Simulation summary

fcc Ag, Nb-vacancy complex, lowest-energy state along the hop path / DFT (PBEsol) / local moment of the impurity atom: 0.0 μB / total magnetization change on defect formation: 0.0 μB
α-Co, In-vacancy complex, lowest-energy state along the hop path / RPBE / local moment of the impurity atom: -0.1 μB / total magnetization change on defect formation: -3.9 μB